DFT results

[r2SCAN with a full core hole] amorphous In-Zn oxide (In:Zn = 1:5), O atom (of a hydroxyl; neighbours Zn at 1.99 Å (which has 4 O), Zn at 2.00 Å (4 O), Zn at 2.08 Å (4 O); H at 0.977 Å; 0.98 Å from the defect) at interstitial H (charge +1; as a hydroxyl; nearest metals Zn at 2.5 Å, Zn at 2.5 Å, Zn at 2.5 Å, Zn at 2.6 Å and Zn at 2.7 Å) (remark: such values missed their lab check; a learned potential made the glass): shift of the onset of the O K-edge absorption (relative to the same atom without the defect) = 2.21 eV, shift of the centroid of the O K-edge absorption (relative to the same atom without the defect) = 1.00 eV
[LAK with a full core hole on r2SCAN geometries] amorphous In-Ga oxide (In:Ga = 1:2), O atom (neighbours Ga at 1.88 Å (which has 4 O), Ga at 1.88 Å (5 O), In at 2.20 Å (5 O); 2.26 Å from the defect) at an O vacancy (charge +2; the missing O was bonded to 2 In and 2 Ga; nearest metals In at 2.0 Å, Ga at 2.3 Å, Ga at 2.4 Å, In at 2.5 Å and In at 3.5 Å) (remark: such values missed their lab check; a learned potential made the glass): shift of the onset of the O K-edge absorption (relative to the same atom without the defect) = -0.29 eV, shift of the centroid of the O K-edge absorption (relative to the same atom without the defect) = 0.20 eV